First-principles data

Task: estimate the MS0 result for the (100) surface of Mg$_3$Zn$_2$ (space group Immm) (4.4 Å film) (remark: doubtful: it includes the strain energy of another functional's geometry).
Answer: specific surface energy 0.87 J/m^2

Q: What does r²SCAN give for the (10-10) surface of CaPtAl (space group P-62m) (5.9 Å film)?
A: The specific surface energy is 1.04 J/m^2.

Task: estimate the GGA-PBEsol result for the (110) surface of BaSrPt (space group F$\bar{4}$3m) (15.8 Å film).
Answer: specific surface energy 0.50 J/m^2

Task: estimate the PET-OMat-S (machine-learned potential) result for the (10-10) surface of Mg6PtAg2 (space group P-3m1) (4.1 Å film).
Answer: specific surface energy 0.87 J/m^2

Q: What does r²SCAN+SOC give for the (10$\bar{1}$0) surface of Ca$_4$Zn$_3$Sn (space group R$\bar{3}$m) (7.5 Å film) (remark: doubtful: it includes the strain energy of another functional's geometry)?
A: The specific surface energy is 0.81 J/m^2.

Q: What does HSE give for the (110) surface of Ba$_5$Bi$_2$O$_2$ (space group C2/m) (10.3 Å film)?
A: The specific surface energy is 0.36 J/m^2.

Task: estimate the HISS result for the (10-11) surface of α-B (space group R-3m) (4.0 Å film) (remark: doubtful: it includes the strain energy of another functional's geometry).
Answer: specific surface energy 2.68 J/m^2

Q: What does r²SCAN give for the (001) surface of Fe2Pt (space group I41/amd) (5.6 Å film)?
A: The specific surface energy is 2.00 J/m^2.

Q: What does MS-B86bl give for the (110) surface of CoNi$_2$Te$_2$ (space group Ibam) (10.3 Å film) (remark: doubtful: it includes the strain energy of another functional's geometry)?
A: The specific surface energy is 1.01 J/m^2.

Task: estimate the GGA-PBEsol result for the (010) surface of Ti$_3$Se (space group Cmcm) (14.1 Å film).
Answer: specific surface energy 2.19 J/m^2

Q: What does GGA-PBEsol give for the (010) surface of ScRhGe (space group Pnma) (8.2 Å film)?
A: The specific surface energy is 1.94 J/m^2.

Q: What does GGA-PBEsol give for the (100) surface of Ba$_3$Al$_2$Sn$_2$ (space group Immm) (9.1 Å film)?
A: The specific surface energy is 0.78 J/m^2.

Q: What does SevenNet-0 (machine-learned potential) give for the (11$\bar{2}$0) surface of CsCrTe$_2$ (space group R$\bar{3}$m) (6.2 Å film)?
A: The specific surface energy is 0.22 J/m^2.

Q: What does GGA-PBEsol give for the (100) surface of In$_5$P$_3$As$_2$ (space group C2) (9.4 Å film)?
A: The specific surface energy is 0.83 J/m^2.

Q: What does r²SCAN+SOC give for the (10$\bar{1}$0) surface of Mo$_2$C (space group P$\bar{3}$1m) (9.0 Å film) (remark: doubtful: it includes the strain energy of another functional's geometry)?
A: The specific surface energy is 3.18 J/m^2.

Task: estimate the BEEF-vdW result for the (10-10) surface of Ca3RhGa3Ge2 (space group P-62m) (17.8 Å film) (remark: doubtful: it includes the strain energy of another functional's geometry).
Answer: specific surface energy 0.86 J/m^2

Q: What does r²SCAN give for the (11$\bar{2}$0) surface of InAu$_2$Sb (space group P$\bar{6}$m2) (4.3 Å film)?
A: The specific surface energy is 0.58 J/m^2.

Task: estimate the GGA-PBEsol result for the (001) surface of Pt2Ni (space group I41/amd) (5.7 Å film).
Answer: specific surface energy 2.55 J/m^2

Q: What does r²SCAN give for the (001) surface of Pd$_8$Cu$_3$ (space group C2/m) (9.4 Å film)?
A: The specific surface energy is 1.89 J/m^2.

Q: What does r²SCAN give for the (11$\bar{2}$0) surface of CoPdNi$_2$ (space group R3m) (5.1 Å film)?
A: The specific surface energy is 2.04 J/m^2.

Task: estimate the HSEsol result for the (010) surface of TaAu$_5$ (space group Amm2) (4.2 Å film) (remark: doubtful: it includes the strain energy of another functional's geometry).
Answer: specific surface energy 1.46 J/m^2

Q: What does HISS give for the (101) surface of Ca$_5$Pd$_4$Ag (space group P4/mmm) (3.4 Å film) (remark: doubtful: it includes the strain energy of another functional's geometry)?
A: The specific surface energy is 0.90 J/m^2.

Q: What does rev-vdW-DF2 give for the (101) surface of Nb$_4$Sn$_3$ (space group I4/mmm) (3.5 Å film) (remark: doubtful: it includes the strain energy of another functional's geometry)?
A: The specific surface energy is 1.67 J/m^2.

Task: estimate the GGA-PBEsol result for the (010) surface of Ag2Cu3In (space group Cm) (4.6 Å film).
Answer: specific surface energy 1.25 J/m^2